MoSiC2 [R3m], neutral C-on-Mo antisite, 28-atom cell | PBEsol | mean outward shift of the defect site's first shell of neighbours: -0.222 Å | largest shift of a host atom: 0.337 Å